First-principles data

According to HSE06, a Ga dangling bond (backed by three As) with added F near the interface of Al2O3 on In0.5Ga0.5As(110) (1.1 Å below interface 1 on the In0.5Ga0.5As side, top Al2O3/In0.5Ga0.5As(110) interface) (remark: one site in one model; the site was built around H, so may be tight; a lower structure may be missing; the passivant also bonds to other atoms; not checked against measurements) has a F binding energy at fixed charge state q = 0 (free-atom reference, positive = bound) of 5.82 eV, a fluorine binding energy referenced to the free atom (Fermi energy at the In0.5Ga0.5As valence-band maximum, positive if favourable) of 4.80 eV, an E_b vs. free F atom (E_F = E_v + E_g/2 in In0.5Ga0.5As, > 0 if bound) of 5.06 eV and an energy cost of removing the bound F as a free atom with E_F at the conduction band edge of In0.5Ga0.5As of 5.32 eV.
At the r²SCAN level, a Si dangling bond (backed by three Si) with added F near the interface of nitrided SiO2 on Si(001) (z = 1.4 Å into Si, with z = 0 at interface 1) (remark: one site in one model; the site was built around H, so may be tight; a lower structure may be missing; not checked against measurements) shows a F binding energy at fixed charge state q = 0 (free-atom reference, positive = bound) of 5.73 eV, a F detachment energy to a free atom (electron chemical potential at the Si valence band top, positive if bound) of 5.73 eV, an energy required to remove F as a free atom with E_F at the center of the Si bandgap of 5.73 eV and a F detachment energy to a free atom (electron chemical potential at the Si conduction band bottom, positive if bound) of 5.53 eV.
At the HSE06 level, F-decorated O vacancy near the interface of amorphous Al2O3 on amorphous In3GaZn2O8 (depth in a-In3GaZn2O8 = 2.6 Å, relative to interface 1) (remark: one site in one model; not checked against measurements) shows a F binding energy at fixed charge state q = +1 (free-atom reference, positive = bound) of 5.16 eV and a F binding energy with E_F at the conduction band edge of a-In3GaZn2O8 (free-atom reference, positive = bound) of 4.91 eV.
According to HISS, tin substituting for gallium together with added fluorine near the amorphous Al2O3/amorphous InGaZnO4 interface (depth in a-InGaZnO4 = 2.5 Å, relative to interface 1) (remark: one site in one model; includes a wider rearrangement of the stack; not checked against measurements) has an E_bind of F (isolated-atom reference, positive = stable against loss of the atom), E_F at the amorphous InGaZnO4 VBM of 1.16 eV, a fluorine binding energy (positive when bound, relative to the free atom) for a midgap Fermi level in amorphous InGaZnO4 of 2.94 eV and a F binding energy with E_F at the conduction band edge of a-InGaZnO4 (free-atom reference, positive = bound) of 4.71 eV.